We ran r2SCAN meta-GGA on cubic Zr2C (Fd-3m) and found that its a-axis lattice constant is 9.428 Å, its density is 6.164 g/cm³, its ⟨dNN⟩ is 2.295 Å and its smallest interatomic separation is 2.295 Å.

When the (100) surface of HfVGe (P4/nmm) (7.3 Å film) is calculated with PET-MAD-S 1.6 (machine-learned potential), the surface formation energy is 2.50 J m⁻².

When a neutral silver vacancy defect (Vac_Ag) in monoclinic AgAu6Zr (C2/m) (32-atom supercell) is calculated with r2SCAN+SOC, the density of states within about 0.4 eV of the Fermi energy is 0.409 states/eV per atom.

When a 2D sheet of monoclinic MoWSSe3 (P21/m) (thickness 1 layer) is calculated with DFT (PBEsol) (remark: doubtful), the valence band maximum below the vacuum level is 5.58 eV.

We ran HSE06 hybrid DFT on orthorhombic AuIrLa3 (1 1 0) (Cmcm) (film thickness 11.9 Å) and found that its density of states within about 0.2 eV of the Fermi energy is 0.751 states/eV per atom.

We ran DFT-LDA on Sn substituting for Ge in Si7C5Ge2 (Imm2) (1 in 4) and found that its density of states within about 0.4 eV of the Fermi energy is 0.152 states/eV per atom.

We ran HSE06 hybrid DFT on the (110) surface of Sc6As2S (C2/m) (3.5 Å film) and found that its calculated electronic band gap is 0.00 eV.

We ran r2SCAN+rVV10 on the (010) surface of Al2MnWO8 (Cmmm) (9.7 Å film) and found that its largest local magnetic moment (spin contribution) is 2.642 μ_B.